- Ta4CoP (space group I422): PET-OMat-S (machine-learned potential) bulk modulus K 215 GPa
- PdZn7 (space group Fm-3m): PBEsol bulk modulus K 115 GPa
- RuCu (space group P4mm): PET-OMat-S (machine-learned potential) bulk modulus K 191 GPa
- ScCu4Ga (space group Cmmm): PBEsol bulk modulus K 132 GPa
- TaS2IBr (space group P-1): MACE-MPA-0+D3(BJ) (machine-learned potential) bulk modulus K 35 GPa
- KAgSbCl6 (space group C2): PBEsol bulk modulus K 14 GPa
- CaMg3O4 (space group Cmmm): PBEsol bulk modulus K 145 GPa
- Ca2AuGa3 (space group Cm): PET-OMat-S (machine-learned potential) bulk modulus K 55 GPa
- BaCdPt2Ga (space group I-4m2): SevenNet-l3i5 (machine-learned potential) bulk modulus K 74 GPa
- PtNiCu2 (space group P4/mmm): PBEsol bulk modulus K 213 GPa
- MgHfNiPd (space group Cmm2): PBEsol bulk modulus K 106 GPa
- RbZnP (space group P63/mmc): PET-OMat-S (machine-learned potential) bulk modulus K 35 GPa
- ZrPtGa2 (space group Cmcm): HSE06 bulk modulus K 156 GPa
- MgCdZn2O4 (space group Amm2): PBEsol bulk modulus K 114 GPa
- Co2GaGe2 (space group P-3m1): PET-OMat-S (machine-learned potential) bulk modulus K 135 GPa
- ZnLa2 (space group Cmcm): PBEsol bulk modulus K 40 GPa
- AgGaTe2 (space group P-4m2): PET-OMAD-S (machine-learned potential) bulk modulus K 47 GPa; vs experimental value: AgGaTe2 (chalcopyrite, I-42d): bulk modulus 35.7 GPa
- ZrWS3Te (space group P3m1): optB88-vdW bulk modulus K 40 GPa
- TaPt (space group Cmcm): BEEF-vdW bulk modulus K 227 GPa
- Sr2CuO2Br (space group R-3m): r²SCAN bulk modulus K 53 GPa
- InAl3N2P2 (space group P3m1): PET-OMat-S (machine-learned potential) bulk modulus K 96 GPa
- WNi2Al (space group P4/mmm): PBEsol bulk modulus K 222 GPa
- CaMgZn2Bi2N6 (space group P1): PET-OMAD-S (machine-learned potential) bulk modulus K 110 GPa
- Sr2LaYAg2Se6 (space group Cm): SevenNet-l3i5 (machine-learned potential) bulk modulus K 47 GPa
- MnHgSeTe (space group Cm): PBEsol bulk modulus K 44 GPa
- LiSnSb (space group P3m1): vdW-DF-C09 (remark: doubtful: it relaxed to a cell whose proportions differ from the given one's by over 8%) bulk modulus K 27 GPa
- HgP2 (space group Pna21): PET-OMat-S+D3(BJ) (machine-learned potential) bulk modulus K 62 GPa
- LiLaAg2P2 (space group P-3m1): MACE-MPA-0 (machine-learned potential) bulk modulus K 77 GPa
- BaCaW2O8 (space group I-4): PET-OMAD-S (machine-learned potential) bulk modulus K 69 GPa
- Pt3HgO6 (space group Cmmm): PBEsol bulk modulus K 216 GPa
- Zn3Al (space group I4/mmm): PBEsol bulk modulus K 86 GPa
- MgNbPt2 (space group P4/mmm): LDA bulk modulus K 192 GPa